According to HSE06 hybrid DFT, ordered In0.25Al0.75Sb0.625As0.375 in No. 156 (remark: doubtful: it includes the strain energy of another functional's geometry) has an E_form of -0.33 eV per atom.